Calculated properties

RuOF4* → RuOF3* + F* on Ru(0001) precovered with 7.9 NH/nm², slab cell with a surface area of 1.02 nm² by optB88-vdW//rev-vdW-DF2 (remark: the same calculation in rev-vdW-DF2 missed its lab check on clean surfaces' barriers; the barrier may be too high, as the path starts above the reactants' lowest state; the layer rearranges into a higher form than its reference, and a lower one may exist) => saddle-point energy with respect to the gaseous reactant -3.65 eV, change in apparent activation energy relative to the clean surface, both measured from the gas phase 0.79 eV
the reaction MoF6* → MoF5* + F* on Mo(110) precovered with 10.7 CO per nm², 1.12 nm² cell by rev-vdW-DF2 (remark: this method missed its lab check on clean surfaces' barriers; any barrier to entering the layer is left out) => saddle-point energy with respect to the gaseous reactant 0.07 eV
CH3CH(CH3)OH(a) → CH3C(CH3)OH(a) + H(a) on the Rh(111) surface with a preadsorbed chlorine density of 6.0 atoms/nm², slab cell with a surface area of 1.01 nm² by RPBE//rev-vdW-DF2 (remark: the barrier may be too high, as the path starts above the reactants' lowest state; the barrier may be too low, as DFT didn't follow the whole path; any barrier to entering the layer is left out) => saddle-point energy with respect to the gaseous reactant 1.34 eV